## ordered Cd₀.₅Zn₀.₅S₀.₇₅Se₀.₂₅ [Pmm2]
PBE+D3 results
mean electron mass: 0.14 m_e

## Cd₂Sn₃MgO₆ [P4mm], pressurized to 4.5 GPa
optB88-vdW results
mean electron mass: 1.42 m_e

## monoclinic AlNbO4 [C2/m], on the lattice of GaNbO4
DFT-PBEsol results
mean electron mass: 1.51 m_e

## rock-salt MgS [Fm-3m], -2% biaxial strain in the (001) plane
WC results
mean electron mass: 0.35 m_e

## w-boron arsenide
GFN1-xTB (tight binding) results
mean electron mass: 0.51 m_e

## SbTaO4 [Cmmm]
DFT-PBE results
mean electron mass: 0.43 m_e

## GeTiO4 [P312], on the lattice of GeSiO4
DFT-PBEsol results
mean electron mass: 2.18 m_e

## ZrAl₂SrO₆ [P4/mmm]
DFT-PBE results
mean electron mass: 0.63 m_e